Calculated properties

Q: What does optPBE-vdW give for PbB2SnO6 (space group No. 148) (+3% uniaxial strain along [0001])?
A: The calculated band gap is 3.2 eV.

Q: What does HSE06 hybrid DFT give for NiAlP (space group No. 139)?
A: The calculated band gap is 0.0 eV.

Q: What does HSE06 hybrid DFT give for BiAu4Ca4Sb3 (space group No. 215) (on the lattice of Sr4Au4BiSb3)?
A: The calculated band gap is 0.0 eV.

Q: What does HSE06 hybrid DFT give for Sr4SbTe2Cl (space group I4/mmm)?
A: The calculated band gap is 1.8 eV.

Q: What does DFT (PBEsol) give for TlYS2 (space group R3m)?
A: The calculated band gap is 1.1 eV.

Task: estimate the HSE06 hybrid DFT result for AgK2Sb (space group No. 63).
Answer: calculated band gap 1.7 eV

Q: What does HSE06 hybrid DFT give for InS (space group Pnnm) (+0.5% biaxial strain in the (100) plane)?
A: The calculated band gap is 2.1 eV.
Measurements on unstrained InS (orthorhombic, Pnnm) find a band gap of 2.07 eV (4.2 K).

Task: estimate the DD-r²SCANH result for TaLiN2 (space group No. 122).
Answer: calculated band gap 3.3 eV

Q: What does HSE06 hybrid DFT give for Cu3AgNi (space group No. 44) (-3% biaxial strain in the (001) plane)?
A: The calculated band gap is 0.0 eV.

Task: estimate the LDA+SOC result for BaSrAu2 (space group P4/mmm).
Answer: calculated band gap 0.0 eV

Q: What does r2SCAN meta-GGA give for ordered CdS0.25Se0.25Te0.5 (space group No. 111) (+6.75% shear strain between [001] and [100])?
A: The calculated band gap is 0.8 eV.

Task: estimate the HSE06 hybrid DFT result for ordered AgGaTe0.5S1.5 (space group No. 5).
Answer: calculated band gap 1.9 eV